Compound & System & Functional & Remark & Transition level above valence band of 4H-SiC (+2/0) [eV] & Transition level above valence band of 4H-SiC (+1/0) [eV] \\
\hline
an O vacancy near the interface of SiO2 on the polar faces of 4H-SiC (model 3) & 4.4 Å into the amorphous SiO2 from interface 2, the C face, (000-1), of 4H-SiC against SiO2, at a site bonded to 2 Si & HISS & one site in one model; one charge is only metastable; the same calculation in HSE06 missed its lab check & -0.18 & -1.20 \\